DFT results

orthorhombic ordered Mg0.4Zn0.6S0.4Se0.6 [Imm2] was studied in GGA-PBEsol, where its hole effective mass (harmonic mean over directions) equals 0.467 m_0.
tetragonal Na2H4InO4I [P4/nmm] was studied in r2SCAN meta-GGA, where its hole effective mass (harmonic mean over directions) equals 1.321 m_0.
triclinic PdZrHfS6 [P1] (+2% biaxial strain in the (010) plane, other dimensions held) was studied in HLE16, where its hole effective mass (harmonic mean over directions) equals 1.003 m_0.
monoclinic C5H13Cl3N2Cd [P2_1] was studied in DFT-LDA, where its hole effective mass (harmonic mean over directions) equals 3.150 m_0.
Within r2SCAN meta-GGA, hexagonal GaInS3 [P6_1] is found to have a hole effective mass (harmonic mean over directions) of 1.991 m_0.
orthorhombic Cd4PbSe5 [Imm2] (-4.5% uniaxial strain along [001]) was studied in r2SCAN meta-GGA (remark: doubtful), where its hole effective mass (harmonic mean over directions) equals 3.652 m_0.
3R-silver aluminate (-0.75% uniaxial strain along [11-20]) was studied in HLE16 (remark: doubtful), where its hole effective mass (harmonic mean over directions) equals 1.827 m_0.
rhombohedral Be2Hg2MgTe5 [R3m] (at 3 GPa) was studied in GGA-PBEsol, where its hole effective mass (harmonic mean over directions) equals 0.258 m_0.
triclinic C4H6N4O3Se2 [P-1] (at 2 GPa) was studied in rVV10 (remark: doubtful), where its hole effective mass (harmonic mean over directions) equals 3.771 m_0.
layered double perovskite Bi2CdCs4Cl12 was studied in rSCAN, where its hole effective mass (harmonic mean over directions) equals 1.267 m_0.
orthorhombic carbon ditelluride [Pbcn] was studied in rMS-RPBEl (remark: doubtful), where its hole effective mass (harmonic mean over directions) equals 0.513 m_0.
rhombohedral BiLaCa2O6 [R-3] was studied in GGA-PBEsol (remark: doubtful), where its hole effective mass (harmonic mean over directions) equals 2.760 m_0.